Calculated properties

gaseous MoCpH2, name: (cyclopentadienyl)dihydridomolybdenum; ωB97M-V//ωB97X-D3(BJ); cation relaxation energy (E_rearranged − E_neutral geometry): -1.40 eV; ΔE_relax (anion, neutral geometry → anion geometry): -0.26 eV
one chromium atom on an unsupported, defect-free monolayer of 1T-PtSe2, adatom at its binding site; r²SCAN+rVV10; Bader charge of Cr: 0.79 e; local magnetic moment on the Cr atom from Hirshfeld partitioning: 4.46 μB; M_tot: 6 μB; r_min(Cr–Se): 2.53 angstrom
OH-terminated amorphous HfO2 (6.7 OH nm⁻²), reaction O-H* + HfCp(NMe2)3 → O-Hf(C5H5)(NMe2)2* + HNMe2 (HfCp(NMe2)3 = (cyclopentadienyl)tris(dimethylamido)hafnium) at a full inhibitor layer of methanesulfonic acid (bound by MeSO3H + OH* → CH3SO3* + H2O; 4.2 per nm²), less one molecule per cell,, surface cell area 1.19 nm²; HSE06-D3(BJ)//r²SCAN+rVV10 (remark: not checked against measurements; a spectator ligand has slipped on or left its metal; one patch of a glass that a learned potential made; the reference layer relaxed to a lower form); final-state energy with products adsorbed, relative to reactants at infinite separation: 0.55 eV
NMe3 adsorbed on amorphous Si2N2O with 1.7 NH2, 3.4 OH and 3.4 NH per nm², not dissociated, surface concentration 0.85E14 cm-2; r²SCAN+rVV10 (remark: not checked against measurements; one small patch, and a learned potential made the glass; the surface is metastable, as it has a lower form); adsorbate binding energy Eb (more negative = stronger binding): -0.63 eV